Simulation summary

Formula, Symmetry, Method, Result
FeCoRhSbAs4, Cc, r²SCAN+rVV10, volume 16.8 Å^3/atom
MnRh3Sb4, Pm, r²SCAN+rVV10, enthalpy of formation -0.39 eV/atom
FeGa4, I-43d, r²SCAN, B0 76 GPa
SrO2, Immm, DD-RSH-CAM with spin-orbit coupling, computed VBM–CBM gap 6.80 eV